In experiments on SiO2 (phase not stated), the bulk modulus is 38 GPa (silica). With SevenNet-0 (machine-learned potential), we obtain for SiO2 (Pna2_1, orthorhombic) a bulk modulus of 20 GPa. Calculations on InGaP2 (P3m1, trigonal) with GFN1-xTB (tight binding) yield a bulk modulus of 71 GPa. With PBEsol, we obtain for CdZnSe2 (P-4m2) a bulk modulus of 59 GPa. With PET-OMAD-S (machine-learned potential), we obtain for InBP2 (P3m1, trigonal) a bulk modulus of 89 GPa.